Calculated properties

* amorphous SiO2 with 4.1 OH per nm², AlCl3 adsorbed on a full inhibitor layer of (dimethylamino)trimethylsilane (bound by SiMe3(NMe2) + H* → SiC3H9* + C2H7N; 2.8 per nm²), less one molecule per cell,, 1.45 nm² cell: ωB97M-V//r²SCAN+rVV10 (remark: not checked against measurements; one patch of a glass that a learned potential made; the slab has a lower form) molecular adsorption energy (negative if bound) -1.50 eV
* bare C54 TiSi2(001) surface, dicarbonyl(cyclopentadienyl)(ethyl)ruthenium adsorbed, cell footprint 1.57 nm²: rev-vdW-DF2//r²SCAN+rVV10 (remark: not checked against measurements; includes a rearrangement of the surface; the adsorbed molecule has a nearly broken bond; the slab has a lower form) molecular adsorption energy (negative if bound) -2.55 eV
* bare W(110) slab, (diisopropylamino)silane adsorbed on a full inhibitor layer of aniline (bound by aniline → C6H6N* + ½ H2; 2.0 per nm²), cell footprint 1.48 nm²: rev-vdW-DF2//r²SCAN+rVV10 (remark: not checked against measurements) molecular adsorption energy (negative if bound) -3.19 eV
* TiN(111) fully covered by NH groups sitting where the next N atoms would be, H2 adsorbed, cell footprint 0.93 nm²: rev-vdW-DF2//r²SCAN+rVV10 (remark: not checked against measurements) molecular adsorption energy (negative if bound) -0.06 eV
* bare Ru(0001), (cyclopentadienyl)tris(dimethylamido)hafnium adsorbed on a full inhibitor layer of pyridine (bound by pyridine → pyridine*; 2.5 per nm²), 1.57 nm² cell: optB88-vdW//r²SCAN+rVV10 (remark: not checked against measurements) molecular adsorption energy (negative if bound) -1.08 eV
* NH2/NH-terminated amorphous Si3N4 (4.3 NH2/nm², 4.3 NH/nm²), RuO4 adsorbed on a full inhibitor layer of octylphosphonic acid (bound by OctPO3H2 + NH2* → PC8H18O3* + NH3; 4.3 per nm²), cell footprint 1.16 nm²: rev-vdW-DF2//r²SCAN+rVV10 (remark: not checked against measurements; one patch of a glass that a learned potential made; the slab has a lower form) molecular adsorption energy (negative if bound) -0.28 eV
* amorphous Al2O3 with 7.2 OH per nm², Mo(CO)6 adsorbed on a full inhibitor layer of benzenethiol (bound by PhSH + OH* → C6H5S* + H2O; 2.7 per nm²), less one molecule per cell,, 1.11 nm² cell: HSE06-D3(BJ)//r²SCAN+rVV10 (remark: not checked against measurements; a better pose may have been missed; one patch of a glass that a learned potential made; the slab has a lower form) molecular adsorption energy (negative if bound) -0.73 eV
* bare Mo(110), MoO2Br2 adsorbed on a full inhibitor layer of acetylacetone (enol) (bound by Hacac → C5H7O2* + ½ H2; 3.3 per nm²), 1.54 nm² cell: optB88-vdW//r²SCAN+rVV10 (remark: not checked against measurements; it binds more strongly between the inhibitors; the adsorbed precursor is ionized, so this holds only at about one per cell) molecular adsorption energy (negative if bound) -0.88 eV